Q: What does r2SCAN+rVV10 give for rubidium potassium indium chloride (RbKIn2Cl8) (I-4, #82)?
A: The distance to the next valence band is 0.00 eV.

Task: estimate the r2SCAN+rVV10 result for NbP2NCl12 (C2/c).
Answer: distance to the next valence band 0.00 eV

Task: estimate the r2SCAN result for Cd2P3I (C2/c, #15).
Answer: distance to the next valence band 0.49 eV

Task: estimate the r2SCAN+rVV10 result for lithium thallium mercury sulfide (LiTlHgS2) (C2/m, #12).
Answer: distance to the next valence band 0.16 eV

Q: What does r2SCAN give for potassium bismuth oxide (K2Bi2O5) (P1, #1)?
A: The distance to the next valence band is 0.41 eV.

Q: What does r2SCAN+rVV10 give for N (P42/mnm, #136)?
A: The distance to the next valence band is 0.00 eV.

Task: estimate the r2SCAN result for zirconium platinum indium antimonide (Zr2Pt2InSb) (I-42d, #122).
Answer: distance to the next valence band 0.00 eV

Task: estimate the r2SCAN result for rubidium potassium aluminum fluoride (RbK2Al3F12) (R-3m, #166).
Answer: distance to the next valence band 0.00 eV

Task: estimate the r2SCAN result for LaRhO3 (Cmcm).
Answer: distance to the next valence band 0.52 eV

Q: What does r2SCAN give for SrLa2SnN4 (Cmcm)?
A: The distance to the next valence band is 0.00 eV.

Task: estimate the r2SCAN result for Sr2HTeF (I-4m2, #119).
Answer: distance to the next valence band 0.94 eV

Q: What does r2SCAN give for PtGeSe (P213)?
A: The distance to the next valence band is 0.30 eV.

Q: What does r2SCAN+rVV10 give for AlSiAsSe (P3m1, #156)?
A: The distance to the next valence band is 0.88 eV.

Task: estimate the r2SCAN+rVV10 result for C16H24AgKN4O12 (I4/m).
Answer: distance to the next valence band 0.10 eV

Q: What does r2SCAN give for CsBaVO4 (Pnma)?
A: The distance to the next valence band is 0.00 eV.

Task: estimate the r2SCAN result for sodium chromium oxide (Na2Cr2O7) (P-1, #2).
Answer: distance to the next valence band 0.01 eV

Q: What does r2SCAN give for calcium yttrium aluminum oxide (CaYAl3O7) (Cmm2, #35)?
A: The distance to the next valence band is 0.00 eV.

Task: estimate the r2SCAN+rVV10 result for potassium yttrium actinium sulfide (K3YAc2S6) (C2/m, #12).
Answer: distance to the next valence band 0.00 eV

Task: estimate the r2SCAN+rVV10 result for C5H6OS (P21/c, #14).
Answer: distance to the next valence band 0.00 eV

Q: What does r2SCAN give for Cs2(UO2)2(SO4)3 (P-421m)?
A: The distance to the next valence band is 0.00 eV.

Task: estimate the r2SCAN result for SnB5O7F3 (Cmc21).
Answer: distance to the next valence band 0.11 eV

Task: estimate the r2SCAN+rVV10 result for Cu(NH3)Cl (I213, #199).
Answer: distance to the next valence band 0.93 eV

Task: estimate the r2SCAN+rVV10 result for Sn2SiS4 (P21/c, #14).
Answer: distance to the next valence band 0.03 eV

Q: What does r2SCAN give for lanthanum aluminum fluoride (LaAlF6) (Fm-3m, #225)?
A: The distance to the next valence band is 0.00 eV.

Task: estimate the r2SCAN+rVV10 result for HgGa2Po4 (I-4, #82).
Answer: distance to the next valence band 0.00 eV

Q: What does r2SCAN give for Rb2B2P2O9 (P-1, #2)?
A: The distance to the next valence band is 0.07 eV.

Q: What does r2SCAN+rVV10 give for Cs2Ga2As2O (C2/m, #12)?
A: The distance to the next valence band is 0.00 eV.

Q: What does r2SCAN give for lithium magnesium palladium oxide (Li2MgPdO4) (P2/m, #10)?
A: The distance to the next valence band is 0.15 eV.

Task: estimate the r2SCAN result for radium thorium nitride (RaThN2) (P63/mmc, #194).
Answer: distance to the next valence band 0.44 eV

Q: What does r2SCAN give for RbPH2 (C2/c, #15)?
A: The distance to the next valence band is 0.17 eV.

Q: What does r2SCAN+rVV10 give for sodium holmium chloride (NaHoCl4) (P2/c, #13)?
A: The distance to the next valence band is 0.06 eV.

Task: estimate the r2SCAN+rVV10 result for C9H13Cl2NO2 (P21, #4).
Answer: distance to the next valence band 0.00 eV